First-principles data

r²SCAN on r²SCAN+rVV10 geometries predicts that the reaction Si-N + HBr → Si-Br + H-N of one molecule with one Si-N bond in amorphous Si₃₆N₂₂C₂₈H₅₄ (SiCN:H, [H] = 39 at.%) (minimum from a search over such bonds) (remark: barely checked against measurements; the glass is a bond-switching model; probably about 0.2 eV too low, to judge by coupled cluster on molecules) has a transition-state energy (relative to the free gas and the empty glass) of 0.16 eV.

rev-vdW-DF2//r²SCAN+rVV10 gives the reaction [C4H9S]* + HfI4 → I* + [C4H9S]HfI3 at a full inhibitor layer of butanethiol (bound by BuSH → C4H9S* + ½ H2; 5.7 per nm²) on Ru(0001) (clean surface) (1.57 nm² periodic slab model) (remark: not checked against measurements; a higher saddle may lie on the way; an inhibitor lifts off the surface, over an unknown barrier; includes a rearrangement of the surface; the top may be a constrained point on the way into the layer) a transition-state energy (relative to the separated reactants) of 2.28 eV.

rev-vdW-DF2 on r²SCAN+rVV10 geometries predicts that the reaction Al-O + H2 → Al-H + H-O of one molecule with one Al-O bond in amorphous Al₂O₃ network (single reaction site picked for a low TS: breaking bond 1.72 Å, first shell of attacked Al 4 O, first shell of leaving O 3 Al, angles to the bond at leaving atom 127° and 148°) (remark: barely checked against measurements; a learned potential made the glass; other bonds change too; probably about 0.2 eV too low, to judge by coupled cluster on molecules; the search is unsure in glasses with a metal; the attacked bond doesn't fully break; includes a lasting rearrangement of the glass; a higher saddle may lie on the way) has a transition-state energy (relative to the free gas and the empty glass) of 1.13 eV.

PBE0-D3(BJ) on r²SCAN+rVV10 geometries predicts that the reaction Si-C + H2 → Si-H + H-C of one molecule with one Si-C bond in amorphous SiOCN with 11% H (modelled as Si40O40N18C10H14) (at one 1.98 Å bond picked for a low transition state, with the attacked Si bonded to 2 O, 1 N and 1 C, and the leaving C to 2 H and 2 Si at angles of 97°, 109° and 140° to the bond) (remark: barely checked against measurements; the glass is a bond-switching model; other bonds change too; probably about 0.2 eV too low, to judge by coupled cluster on molecules) has a transition-state energy (relative to the free gas and the empty glass) of 1.62 eV and an activation barrier (from the molecule's lowest state beside the bond) of 1.78 eV.

r²SCAN+rVV10 gives the reaction [C2H2N3]* + Ru(tmm)(CO)3 → [C2H2N3]Ru(tmm)(CO)2* + CO (Ru(tmm)(CO)3 = tricarbonyl(trimethylenemethane)ruthenium) at a full inhibitor layer of 1,2,4-triazole (bound by triazole + NH2* → C2H2N3* + NH3; 3.4 per nm²), less one molecule per cell, on a-Si₃N₄ with an areal density of 4.3 per nm² for NH₂ and 4.3 per nm² for NH (1.16 nm² periodic slab model) (remark: not checked against measurements; from a constrained structure, not a true saddle; its edge-sharing tetrahedra may be unusually reactive; one patch of a glass that a learned potential made; the slab has a lower form) a transition-state energy (relative to the separated reactants) of 0.26 eV and an activation barrier (from the adsorbed state) of 1.07 eV.

ωB97M-V//r²SCAN+rVV10 gives the reaction [C5H13O2Si]* + Hf(MeCp)2Me(OMe) → Me* + [C5H13O2Si]Hf(MeCp)2(OMe)* (Hf(MeCp)2Me(OMe) = methoxo(methyl)bis(methylcyclopentadienyl)hafnium) at a full inhibitor layer of trimethoxy(propyl)silane (bound by Si(nPr)(OMe)3 + H* → SiC5H13O2* + CH4O; 2.5 per nm²) on amorphous HfO₂ surface with an OH density of 6.7 nm⁻² (1.19 nm² periodic slab model) (remark: not checked against measurements; from a constrained structure, not a true saddle; one patch of a glass that a learned potential made) a transition-state energy (relative to the separated reactants) of 2.15 eV and an activation barrier (from the adsorbed state) of 3.13 eV.

r²SCAN+rVV10 gives the reaction Ru(tmm)(CO)3 → C7H5O3Ru* + H* (by C-H scission; Ru(tmm)(CO)3 = tricarbonyl(trimethylenemethane)ruthenium) at a full inhibitor layer of (dimethylamino)trimethylsilane (bound by SiMe3(NMe2) → SiC5H14N* + ½ H2; 2.0 per nm²), less one molecule per cell, on Co(0001) (clean surface) (1.47 nm² periodic slab model) (remark: not checked against measurements; an unconfirmed saddle) a transition-state energy (relative to the separated reactants) of -2.39 eV, an activation barrier (from the adsorbed state) of 0.74 eV and a shift of the transition-state energy by the inhibitor (inhibited less uninhibited surface, each at its best site) of 0.00 eV.

rev-vdW-DF2//r²SCAN+rVV10 predicts that the reaction [C5H4N]* + Ru(PhEt)(Et-chd) → [C5H4N]Ru(PhEt)* + Et-chd (Ru(PhEt)(Et-chd) = (1-ethyl-1,4-cyclohexadiene)(ethylbenzene)ruthenium) at a full inhibitor layer of pyridine (bound by pyridine → C5H4N* + ½ H2; 4.5 per nm²), less one molecule per cell, on clean (100)-oriented TiN surface (1.78 nm² periodic slab model) (remark: not checked against measurements; from a constrained structure, not a true saddle) has a transition-state energy (relative to the separated reactants) of 4.81 eV.

optB88-vdW//r²SCAN+rVV10 gives the reaction Ru(EtCp)2 → C14H17Ru* + H* (by C-H scission; Ru(EtCp)2 = bis(ethylcyclopentadienyl)ruthenium) at a full inhibitor layer of iodoethane (bound by EtI → C2H5* + I*; 2.7 per nm²), less one molecule per cell, on Cu(111) (clean surface) (1.48 nm² periodic slab model) (remark: not checked against measurements; an unconfirmed saddle) a transition-state energy (relative to the separated reactants) of 0.01 eV, an activation barrier (from the adsorbed state) of 1.25 eV and a shift of the transition-state energy by the inhibitor (inhibited less uninhibited surface, each at its best site) of -0.16 eV.

optB88-vdW//r²SCAN+rVV10 gives the reaction MoCl5 → MoCl4* + Cl* at a full inhibitor layer of bis(dimethylamino)dimethylsilane (bound by SiMe2(NMe2)2 + 2 H* → SiC4H13N* + C2H7N; 2.0 per nm²), less one molecule per cell, on amorphous WO3 with 4.1 OH per nm² (a model of tungsten's native oxide) (1.46 nm² cell) (remark: not checked against measurements; an unconfirmed saddle; one patch of a glass that a learned potential made) a transition-state energy (relative to the separated reactants) of -0.94 eV, an activation barrier (from the adsorbed state) of 0.95 eV and a shift of the transition-state energy by the inhibitor (inhibited less uninhibited surface, each at its best site) of -0.12 eV.

rev-vdW-DF2//r²SCAN+rVV10 predicts that the reaction MoO2Br2 → MoOBr2* + O* at a full inhibitor layer of acetylacetone (enol) (bound by Hacac → C5H7O2* + ½ H2; 3.3 per nm²) on bare Mo(110) (1.54 nm² cell) (remark: not checked against measurements; the top may be a constrained point on the way into the layer) has a transition-state energy (relative to the separated reactants) of 0.07 eV and a shift of the transition-state energy by the inhibitor (inhibited less uninhibited surface, each at its best site) of 5.07 eV.

r²SCAN+rVV10 predicts that the reaction HfCl4 → HfCl3* + Cl* at a full inhibitor layer of ethanol (bound by EtOH → C2H5O* + ½ H2; 6.7 per nm²) on W(110) (clean surface) (1.48 nm² periodic slab model) (remark: not checked against measurements; includes a rearrangement of the surface; the inhibitors move aside, over an unknown barrier; the top may be a constrained point on the way into the layer) has a transition-state energy (relative to the separated reactants) of 0.64 eV and a shift of the transition-state energy by the inhibitor (inhibited less uninhibited surface, each at its best site) of 3.66 eV.

ωB97M-V//r²SCAN+rVV10 gives the reaction [C4H10O3P]H* + HfCl4 → [C4H10O3P]HfCl3* + HCl at a full inhibitor layer of butylphosphonic acid (bound by BuPO3H2 + OH* → PC4H10O3* + H2O; 3.4 per nm²) on amorphous TiO₂ surface with an OH density of 4.1 nm⁻² (1.46 nm² periodic slab model) (remark: not checked against measurements; an unconfirmed saddle; one patch of a glass that a learned potential made) a transition-state energy (relative to the separated reactants) of -0.90 eV and an activation barrier (from the adsorbed state) of 0.90 eV.

r²SCAN+rVV10 predicts that the reaction O-H* + MoO2Cl2 → O-MoOCl2(OH)* at a full inhibitor layer of butylphosphonic acid (bound by BuPO3H2 + OH* → PC4H10O3* + H2O; 4.7 per nm²), less one molecule per cell, on amorphous Ta₂O₅ surface with an OH density of 4.7 nm⁻² (1.27 nm² periodic slab model) (remark: not checked against measurements; a surface atom is drawn up, over an unknown barrier; an unconfirmed saddle; one patch of a glass that a learned potential made; the reference layer relaxed to a lower form; the slab has a lower form) has a transition-state energy (relative to the separated reactants) of 0.99 eV, an activation barrier (from the adsorbed state) of 2.21 eV and a shift of the transition-state energy by the inhibitor (inhibited less uninhibited surface, each at its best site) of 2.63 eV.

r²SCAN+rVV10 gives the reaction Mg-O + H2O → Mg-OH + H-O of one molecule with one Mg-O bond in amorphous CaMgSi₂O₆ network (minimum from a search over such bonds) (remark: barely checked against measurements; a learned potential made the glass; probably about 0.2 eV too low, to judge by coupled cluster on molecules; the search is unsure in glasses with a metal; the molecule may have easier ways to react; the attacked bond doesn't fully break; includes a lasting rearrangement of the glass) a transition-state energy (relative to the free gas and the empty glass) of -0.96 eV.

rev-vdW-DF2//r²SCAN+rVV10 predicts that the reaction O-H* + Ru(PhEt)(Et-chd) → O-Ru(PhEt)(Et-chd·H)* (Ru(PhEt)(Et-chd) = (1-ethyl-1,4-cyclohexadiene)(ethylbenzene)ruthenium) at a full inhibitor layer of trimethoxy(propyl)silane (bound by Si(nPr)(OMe)3 + H* → SiC5H13O2* + CH4O; 2.8 per nm²) on amorphous SiO2 with 4.1 OH per nm² (1.45 nm² cell) (remark: not checked against measurements; a structure isn't fully relaxed; from a constrained structure, not a true saddle; one patch of a glass that a learned potential made; the slab has a lower form) has a transition-state energy (relative to the separated reactants) of 5.86 eV and a shift of the transition-state energy by the inhibitor (inhibited less uninhibited surface, each at its best site) of 6.50 eV.

rev-vdW-DF2//r²SCAN+rVV10 predicts that the reaction [C4H9O3P]H* + HfCl4 → [C4H9O3P]HfCl3* + HCl at a full inhibitor layer of butylphosphonic acid (bound by BuPO3H2 + OH* → PC4H10O3* + H2O; 5.6 per nm²) on Cu₂O(100) with 5.6 bridging OH/nm² (model of native copper oxide) (1.43 nm² periodic slab model) (remark: not checked against measurements; from a constrained structure, not a true saddle) has a transition-state energy (relative to the separated reactants) of 4.29 eV and an activation barrier (from the adsorbed state) of 4.56 eV.

rev-vdW-DF2 on r²SCAN+rVV10 geometries gives the reaction Si-N + CH3OH → Si-OCH3 + H-N of one molecule with one Si-N bond in a-SiN:H ([H] = 20 at.%, cell composition Si₄₄N₆₂H₂₆) (at one 1.79 Å bond picked for a low transition state, with the attacked Si bonded to 1 H and 3 N, and the leaving N to 1 H and 2 Si at angles of 119° and 126° to the bond) (remark: barely checked against measurements; the glass is a bond-switching model; probably about 0.2 eV too low, to judge by coupled cluster on molecules; includes a lasting rearrangement of the glass) a transition-state energy (relative to the free gas and the empty glass) of 0.31 eV.

r²SCAN+rVV10 gives the reaction B-O + H2O → B-OH + H-O of one molecule with one B-O bond in B-doped silica glass with B/Si = 4/15 (simulated as Si₃₀B₈O₇₂) (minimum from a search over such bonds) (remark: barely checked against measurements; the glass is a bond-switching model; probably about 0.2 eV too low, to judge by coupled cluster on molecules) a transition-state energy (relative to the free gas and the empty glass) of 0.25 eV.

PBE0-D3(BJ) on r²SCAN+rVV10 geometries gives the reaction Si-O + H2 → Si-H + H-O of one molecule with one Si-O bond in organosilicate glass (SiCOH) with CH2 as a quarter of its bridges (modelled as Si32C16O48H32) (at one 1.62 Å bond picked as typical, with the attacked Si bonded to 3 O and 1 C, and the leaving O to 2 Si at an angle of 138° to the bond) (remark: barely checked against measurements; the glass is a bond-switching model; probably about 0.2 eV too low, to judge by coupled cluster on molecules) a transition-state energy (relative to the free gas and the empty glass) of 2.83 eV and an activation barrier (from the molecule's lowest state beside the bond) of 2.87 eV.

rev-vdW-DF2 on r²SCAN+rVV10 geometries gives the reaction Si-F + NH3 → Si-NH2 + HF of one molecule with one Si-F bond in FSG dielectric (SiOF) with [F] = 7 at.% (Si₃₆F₈O₆₈) (minimum from a search over such bonds) (remark: barely checked against measurements; the glass is a bond-switching model; probably about 0.2 eV too low, to judge by coupled cluster on molecules) a transition-state energy (relative to the free gas and the empty glass) of 0.40 eV.

r²SCAN+rVV10 gives the reaction Si-O + HBr → Si-Br + H-O of one molecule with one Si-O bond in methyl-terminated OSG (SiCOH) with Me/Si ≈ 0.67 (Si₂₇C₁₈O₄₅H₅₄ cell) (on average for 3 bonds taken as representative) (remark: barely checked against measurements; the glass is a bond-switching model; probably about 0.2 eV too low, to judge by coupled cluster on molecules) a transition-state energy (relative to the free gas and the empty glass) of 1.25 eV and an activation barrier (from the molecule's lowest state beside the bond) of 1.61 eV.